Calculated properties

Within r2SCAN on r2SCAN+rVV10 geometries, a surface Zn atom (bonded to O and 2 F, and to N of the adsorbate; 0.1 Å below the adsorbate-free surface's top heavy atom) beside intact adsorbed SiMe3(NMe2) on fluorinated ZnO(10-10) surface of wurtzite, 11.9 F per nm² (coverage 0.75 per nm²) (remark: the surface is metastable, as it has a lower form; a bond of the surface opens) is found to have a Zn Bader charge (ground state) of 1.35 e and a Bader charge on Zn in the core-hole state, including the charge of the hole of 1.93 e.